Computed values

- arsenic-doped Si3Ge (P-4m2) containing 7.5×10²⁰ cm⁻³ of substitutional As_Ge (6.25% of that sublattice), ordered alloy, periodically repeated neutral dopants, lattice constants fixed at the undoped r2SCAN values, no SOC: TASK on r²SCAN geometries (remark: the same calculation in HSE06 missed its lab check) optical effective mass along c (undoped host with as many electrons in rigid bands) 0.404 m_e, optical effective mass perpendicular to c (undoped host with as many electrons in rigid bands) 0.450 m_e
- 1.3×10²¹ cm⁻³ B-doped SiC (polytype 4H, P63mc, Si-site dopant fraction 2.78%), ordered neutral h-site dopants, 4 C neighbors, undoped-host lattice (r2SCAN), site sym. 3m, w/o SOC: r²SCAN (remark: the same calculation in HSE06 missed its lab check; another form is close in energy, and other methods may prefer it) optical effective mass along c (undoped host with as many holes in rigid bands) 0.988 m_e, optical effective mass perpendicular to c (undoped host with as many holes in rigid bands) 1.11 m_e
- ZnO (P63mc) with Nb on 2.78% of the Zn sites (1.2×10²¹ cm⁻³), periodic array of neutral dopants, at the undoped r2SCAN lattice, site symmetry m, no spin-orbit coupling: TASK on r²SCAN geometries (remark: the same calculation in HSE06 missed its lab check; another form is close in energy, and other methods may prefer it) optical effective mass along c (undoped host with as many electrons in rigid bands) 0.447 m_e, optical effective mass perpendicular to c (undoped host with as many electrons in rigid bands) 0.467 m_e
- crystalline InGaZnO4 (R3m) at a substitutional Si doping level of 3.1×10²¹/cm³ (Ga-site fraction 25%), ordered uncharged dopants in a crystal with separate gallium and zinc layers, r2SCAN-optimized lattice of the undoped material, spin-orbit effects ignored: r²SCAN (remark: the same calculation in HSE06 missed its lab check) optical effective mass along c (undoped host with as many electrons in rigid bands) 1.01 m_e, optical effective mass perpendicular to c (undoped host with as many electrons in rigid bands) 0.561 m_e
- ZnO:Si (P6₃mc) with [Si] = 8.8×10²⁰ cm⁻³ (2.08% of Zn sites), periodically repeated neutral dopants, lattice constants fixed at the undoped r2SCAN values, no SOC: HSE06 on r²SCAN geometries (remark: this method missed its lab check) optical effective mass along c (undoped host with as many electrons in rigid bands) 0.482 m_e, optical effective mass perpendicular to c (undoped host with as many electrons in rigid bands) 0.501 m_e
- W-site-doped 2H-WSe2 (P63/mmc) with an atomic ratio Ta/(W + Ta) of 3.12% (5.0×10²⁰ cm⁻³), neutral dopants periodically arranged in the layered bulk, cell fixed to the undoped r2SCAN+rVV10 one, spin-orbit interaction omitted: r²SCAN on r²SCAN+rVV10 geometries (remark: the same calculation in HSE06 missed its lab check) optical effective mass along c (undoped host with as many holes in rigid bands) 1.22 m_e, optical effective mass perpendicular to c (undoped host with as many holes in rigid bands) 0.778 m_e
- heavily gallium-doped 4H-SiC (P6_3mc) with 0.781% silicon-site substitution (3.8×10²⁰ cm⁻³), ordered neutral h-site dopants, 4 C neighbors, undoped-host lattice (r2SCAN), site sym. 3m, w/o SOC: r²SCAN (remark: the same calculation in HSE06 missed its lab check; another form is close in energy, and other methods may prefer it) optical effective mass along c (undoped host with as many holes in rigid bands) 1.22 m_e, optical effective mass perpendicular to c (undoped host with as many holes in rigid bands) 1.17 m_e
- indium-doped Si3Ge (P-4m2) containing 7.5×10²⁰ cm⁻³ of substitutional In_Si (2.08% of that sublattice), ordered alloy, periodic array of neutral dopants, site beside 2 Si and 2 Ge, at the undoped r2SCAN lattice, site symmetry mm2, no spin-orbit coupling: LAK on r²SCAN geometries (remark: the same calculation in HSE06 missed its lab check; another form is close in energy, and other methods may prefer it) optical effective mass along c (undoped host with as many holes in rigid bands) 0.359 m_e, optical effective mass perpendicular to c (undoped host with as many holes in rigid bands) 0.358 m_e
- InGaZnO4 (R3m) with Hf on 6.25% of the In sites (7.7×10²⁰ cm⁻³), crystal with Ga and Zn in separate layers, periodic array of neutral dopants, at the undoped r2SCAN lattice, site symmetry 3m, no spin-orbit coupling: LAK on r²SCAN geometries (remark: the same calculation in HSE06 missed its lab check; another form is close in energy, and other methods may prefer it) optical effective mass along c (undoped host with as many electrons in rigid bands) 0.400 m_e, optical effective mass perpendicular to c (undoped host with as many electrons in rigid bands) 0.391 m_e
- InGaZnO4 (R3m) with Ge on 11.1% of the In sites (1.4×10²¹ cm⁻³), crystal with Ga and Zn in separate layers, periodic array of neutral dopants, at the undoped r2SCAN lattice, no spin-orbit coupling: LAK on r²SCAN geometries (remark: the same calculation in HSE06 missed its lab check) optical effective mass along c (undoped host with as many electrons in rigid bands) 0.518 m_e, optical effective mass perpendicular to c (undoped host with as many electrons in rigid bands) 0.444 m_e
- ZnO (P63mc) with Sb on 2.78% of the Zn sites (1.2×10²¹ cm⁻³), periodic array of neutral dopants, at the undoped r2SCAN lattice, site symmetry 3m, no spin-orbit coupling: HSE06 on r²SCAN geometries (remark: this method missed its lab check; another form is close in energy, and other methods may prefer it) optical effective mass along c (undoped host with as many electrons in rigid bands) 0.435 m_e, optical effective mass perpendicular to c (undoped host with as many electrons in rigid bands) 0.453 m_e
- F-doped ZnO (P63mc, 6.25% of O sites substituted, 2.6×10²¹ cm⁻³), periodically repeated neutral dopants, lattice constants fixed at the undoped r2SCAN values, no SOC: r²SCAN (remark: the same calculation in HSE06 missed its lab check) optical effective mass along c (undoped host with as many electrons in rigid bands) 0.570 m_e, optical effective mass perpendicular to c (undoped host with as many electrons in rigid bands) 0.592 m_e
- 2H-WS2 (P63/mmc) containing 2.3×10²¹ cm⁻³ substitutional Br_S defects (6.25% of S sites), neutral dopants periodically arranged in the layered bulk, cell fixed to the undoped r2SCAN+rVV10 one, spin-orbit interaction omitted: HSE06 on r²SCAN+rVV10 geometries (remark: this method missed its lab check) optical effective mass along c (undoped host with as many electrons in rigid bands) 0.772 m_e, optical effective mass perpendicular to c (undoped host with as many electrons in rigid bands) 0.534 m_e
- 2H-MoS2 (P63/mmc) containing 2.3×10²¹ cm⁻³ substitutional P_S defects (6.25% of S sites), neutral dopants periodically arranged in the layered bulk, cell fixed to the undoped r2SCAN+rVV10 one, spin-orbit interaction omitted: r²SCAN on r²SCAN+rVV10 geometries (remark: the same calculation in HSE06 missed its lab check) optical effective mass along c (undoped host with as many holes in rigid bands) 1.17 m_e, optical effective mass perpendicular to c (undoped host with as many holes in rigid bands) 0.885 m_e
- 2H-WS2 (P63/mmc) containing 2.3×10²¹ cm⁻³ substitutional Cl_S defects (6.25% of S sites), neutral dopants periodically arranged in the layered bulk, cell fixed to the undoped r2SCAN+rVV10 one, spin-orbit interaction omitted: HSE06 on r²SCAN+rVV10 geometries (remark: this method missed its lab check) optical effective mass along c (undoped host with as many electrons in rigid bands) 0.772 m_e, optical effective mass perpendicular to c (undoped host with as many electrons in rigid bands) 0.534 m_e
- crystalline InGaZnO4 (R3m) at a substitutional F doping level of 3.1×10²¹/cm³ (O-site fraction 6.25%), crystal with Ga and Zn in separate layers, periodic array of neutral dopants, site beside 1 Ga and 3 Zn, at the undoped r2SCAN lattice, site symmetry 3m, no spin-orbit coupling: LAK on r²SCAN geometries (remark: the same calculation in HSE06 missed its lab check; another form is close in energy, and other methods may prefer it) optical effective mass along c (undoped host with as many electrons in rigid bands) 0.960 m_e, optical effective mass perpendicular to c (undoped host with as many electrons in rigid bands) 0.555 m_e